| Crystal | Symmetry | Case | Theory | Remark | Result |
|---|---|---|---|---|---|
| K2LiF3 | C2/c | - | TASK | doubtful | hole mass (harmonic mean over directions) 3.018 m_e |
| Al2ScYN4 | #12 | biaxially strained by +1.5% in the (001) plane | HSE06 hybrid DFT | - | calculated smallest direct gap 2.769 eV |
| CrRb2F5 | #123 | under biaxial strain of +4.5% in the (001) plane, other dimensions fixed | DFT (PBEsol) | - | highest zone-centre vibration of the computed cell 597.9 cm⁻¹; largest spin moment on one atom 2.472 μB; energy relative to the unstrained cell 10.13 meV/atom; mean in-plane stress, positive in tension 1.765 GPa |
| Pt2SnS4Se2 | #156 | +3% strain applied along the [1-100] axis | rVV10 | - | lowest optical phonon at the zone centre (negative if imaginary) 26.59 cm⁻¹ |
| Zn3BaSi | #160 | - | HSE06 hybrid DFT | - | formation energy -0.02 eV per atom |
| TaAu3Zn2 | P4/mmm | - | WC | - | density of states within about 0.2 eV of the Fermi level 0.354 states/eV per atom |
| AgPd3Zr2 | #99 | - | DFT (PBEsol) | - | calculated band gap 0.00 eV |
| TaLiNa2O4 | #8 | - | DFT (PBEsol) | - | mean electronic relative permittivity 3.583; long-wavelength refractive index (mean over directions) 1.893 |